Computed values

crystal	symmetry	case	functional	remark	result
Zr4InAlC2	#187	-	PBE	-	D(E) averaged from about 0.2 eV below to about 0.2 eV above EF 0.308 states/eV per atom
HfVCN	P3m1	-	LAK	doubtful	D(E) averaged from about 0.2 eV below to about 0.2 eV above EF 0.149 states/eV per atom
Hf2Mo2CN3	P-6m2	-1.5% uniaxial strain along [11-20]	PBEsol	-	D(E) averaged from about 0.2 eV below to about 0.2 eV above EF 0.487 states/eV per atom; energy difference ΔE with respect to the unstrained lattice 3.218 meV atom⁻¹; uniaxial stress σ (positive in tension) -6.211 GPa
Ge2Al2S5	P-3m1	-	r2SCAN+rVV10	doubtful	D(E) averaged from about 0.2 eV below to about 0.2 eV above EF 0.029 states/eV per atom
Ni4GeSi3	Pm	-	PBE	-	D(E) averaged from about 0.2 eV below to about 0.2 eV above EF 0.271 states/eV per atom
CuSn2	#65	constrained to the CuIn2 lattice	LDA	-	D(E) averaged from about 0.2 eV below to about 0.2 eV above EF 0.372 states/eV per atom
CuZnPCl	-	freestanding sheet, constrained to the MnZnPCl lattice	PBE	-	D(E) averaged from about 0.2 eV below to about 0.2 eV above EF 0.903 states/eV per atom; degree of spin polarisation around EF -60.44 %; highest spin magnetic moment among all atomic sites 0.207 Bohr magnetons
MAX-phase Mo2GaC	-	ε_biax = -2.4% in the (11-20) plane	PBEsol	-	D(E) averaged from about 0.2 eV below to about 0.2 eV above EF 0.548 states/eV per atom; energy difference ΔE with respect to the unstrained lattice 17.87 meV atom⁻¹; avg. in-plane stress (+ = tension) -9.082 GPa